DFT results

r2SCAN + transition-state theory with a kT/h prefactor gives near-interface Si dangling bond (back bonds: 2 Si, 1 O) in HfO2 on Si(001) (0.4 Å into the Si from interface 1, the upper (001) face of Si against HfO2, total charge 0, reaction: Si-H + NH3 → Si-NH2 + H2) (remark: one path at one site in one model; the products have a lower arrangement; not checked against measurements) a common logarithm of the zero-point-corrected back-reaction rate in s⁻¹ at 125 °C of -7.6 and a common logarithm of the zero-point-corrected back-reaction rate in s⁻¹ at 400 °C of 1.0.
HSE06 + transition-state theory with a kT/h prefactor gives a Si DB with three O nearest neighbours near the Si(001)/SiO2 interface (model #2) (2.6 Å into the amorphous SiO2 from interface 1, total charge 0, reaction: Si• + NH3 → Si-NH2 + H) (remark: one path at one site in one model; the bonds that change differ from those named; the released atom ends up bonded, not free; only one step of a longer route, starting from an intermediate; not checked against measurements) a common logarithm of the zero-point-corrected back-reaction rate in s⁻¹ at 125 °C of 1.1 and a common logarithm of the zero-point-corrected back-reaction rate in s⁻¹ at 400 °C of 6.2.